| Compound | Symmetry | System | Theory | Remark | Result |
|---|---|---|---|---|---|
| orthorhombic TaPt<sub>2</sub> | Pnma, no. 62 | (001) surface plane, 4.3 Å thick film | mBEEF | doubtful: it includes the strain energy of another functional's geometry | E<sub>surf</sub> 2.01 J m⁻² |
| tetragonal MgZr<sub>2</sub>ScRu<sub>2</sub> | I4mm, no. 107 | - | optB86b-vdW | doubtful: it includes the strain energy of another functional's geometry | excess enthalpy over a mechanical mixture of P4/mmm MgSc<sub>3</sub>Ru<sub>2</sub> and P4/mmm MgZr<sub>3</sub>Ru<sub>2</sub> -2.106 meV per atom |
| LaAu<sub>2</sub>ZnAl | - | (100) slab, thickness ≈ 8 Å, Ge substituted for the outermost Al | HSE06 | - | D(E) averaged from about 0.2 eV below to about 0.2 eV above E<sub>F</sub> 0.432 states/eV per atom |
| langasite-type Ba<sub>3</sub>Fe<sub>3</sub>Si<sub>2</sub>NbO<sub>14</sub> | - | - | PBEsol+DMFT | not the ground state | largest lasting magnetic moment of any d shell in the paramagnetic regime 4.679 μ_B; maximum instantaneous local moment of a d shell 4.709 μ_B |
| rhombohedral GeSe | R-3m, no. 166 | freestanding sheet, 1 ML | r2SCAN+rVV10 | - | mean NN distance 2.529 angstrom; thickness between the outermost atoms 1.430 angstrom; lattice parameter along the a axis 3.614 angstrom |
| rhombohedral W<sub>3</sub>Te<sub>4</sub> | R-3, no. 148 | (10-11) surface plane, 14.1 Å thick film | HSE06 | doubtful: it includes the strain energy of another functional's geometry | E<sub>surf</sub> 0.26 J m⁻² |
| monoclinic CdHg<sub>11</sub>S<sub>12</sub> | Pm, no. 6 | - | MACE-MPA-0+D3(BJ) (machine-learned potential) | - | ω<sub>max</sub>(Γ) of the simulation cell 275.6 cm⁻¹; excess enthalpy over a mechanical mixture of R3m CdS and R3m HgS 0.640 meV per atom |
| Zr2MoB6 | P6/mmm | (10-10) surface, 9.3 Å film | GGA-PBEsol | - | D(E) averaged from about 0.2 eV below to about 0.2 eV above E<sub>F</sub> 0.282 states/eV per atom |
| In7GaSe8 | R3m | sheet, 1 layer | vdW-DF | - | EA 4.77 eV |
| NbAu4 | I4/m | - | GGA-PBEsol | - | single-crystal elastic constant C33 217.1 GPa; single-crystal elastic constant C44 42.92 GPa; Poisson's ratio ν<sub>H</sub> in the Hill approximation 0.421; polycrystalline P-wave velocity 3.672 km s⁻¹; S-wave velocity of the polycrystalline material 1.358 km s⁻¹; elastic-constant Debye temperature T<sub>D</sub> 178.7 K |
| triclinic CuWO<sub>4</sub> | P-1, no. 2 | (110) surface plane, 3.4 Å thick film | LDA | not the ground state; doubtful | work function 6.87 eV |
| orthorhombic ordered Zr<sub>0.4</sub>Ti<sub>0.6</sub>N | Immm, no. 71 | point defect B<sub>i</sub><sup>×</sup>, 50 atoms per supercell, pure elements as reference | r2SCAN+SOC | doubtful: it includes the strain energy of another functional's geometry | ΔE<sub>f</sub> 3.82 eV |
| orthorhombic In<sub>6</sub>P<sub>2</sub>AsSb<sub>3</sub> | Pmm2, no. 25 | point defect Pb<sub>In</sub> (site 6 of 6), 1 in every 12 substituted | PBEsol+D3(BJ) | - | theoretical electronic gap between occupied and empty levels 0.000 eV |
| monoclinic YScHf<sub>2</sub>P<sub>4</sub> | P2/m, no. 10 | point defect Sb<sub>P</sub> (next to 3 Hf, 1 Sc and 2 Y), 1 in every 16 substituted | r2SCAN+SOC | - | D(E) averaged from about 0.4 eV below to about 0.4 eV above E<sub>F</sub> 0.328 states/eV per atom |
| orthorhombic Ti<sub>4</sub>Al | Imma, no. 74 | (100) surface plane, 6.6 Å thick film | MACE-MPA-0 (machine-learned potential) | - | E<sub>surf</sub> 1.73 J m⁻² |
| orthorhombic Mo<sub>2</sub>C | Pnnm, no. 58 | (010) surface plane, 7.8 Å thick film | r²SCAN | - | E<sub>surf</sub> 3.13 J m⁻² |